First-principles data

Nb8CN4 (space group P4/mmm) by LDA -> density of states within about 0.4 eV of the Fermi level 0.590 states/eV per atom
Ta-V-Pd compound Ta₃V₂Pd (space group Cmmm, No. 65) by optPBE-vdW -> density of states within about 0.4 eV of the Fermi level 1.048 states/eV per atom, energy of mixing from V5Pd and Ta5Pd in the Cmmm structure 2.278 meV/atom
titanium nickel phosphide (Ti₂NiP) (space group P2₁/m, No. 11) by PBEsol+DMFT -> calculated band gap 0.00 eV
yttrium gallium aluminum nitride (YGaAl₆N₈) (space group P4̄2m, No. 111), neutral nitrogen vacancy (next to 3 Al and 1 Y), 32-site supercell by r2SCAN+D3(BJ) (remark: doubtful) -> net spin moment of the cell 1 μB
PdAu12In6 (space group R-3) by PET-OMAD-S (machine-learned potential) (remark: without LO-TO splitting) -> highest zone-center phonon 176 cm-1
barium lanthanum tantalum oxide (Ba₂LaTaO₆) (space group R3̄, No. 148), substitutional copper impurity at the tantalum site, sublattice concentration 1/4 by r2SCAN -> lattice constant a 6.093 Å, lattice constant c 14.77 Å, mean distance from the doped site to its 6 nearest neighbours 1.925 Å, change in volume per atom -2.289 %
cobalt silicide (Co₃Si), (100) slab, approximately 8 Å thick by r2SCAN -> magnetic moment 1.17 μB/atom
iron zirconium silicide (Fe₂Zr₃Si₄) (space group C2/m, No. 12), substitutional hafnium impurity at the zirconium site (13-fold site), sublattice concentration 1/9 by r2SCAN+rVV10 -> substitution energy 0.08 eV